Simulation summary

[r²SCAN] ZnMn4Nb2Ti [P4/mmm, tetragonal]: average volume per atom = 15.0 Å3/atom